Simulation summary

AsGaIn≡As• near Al$_{2}$O$_{3}$ on As-terminated In$_{0.5}$Ga$_{0.5}$As(001), 1.4 Å into the In0.5Ga0.5As from interface 2, the lower As-terminated (001) face of In0.5Ga0.5As against Al2O3, total charge 0, reaction: As-H + H2O → As-OH + H2 / HSE06 (remark: one path at one site in one model; an end point may not be fully relaxed; may include a change elsewhere in the stack; the path dips below its start; not checked against measurements) / ΔE$_{IS}$ relative to a lone neutral passivated DB and H$_{2}$O gas: -0.51 eV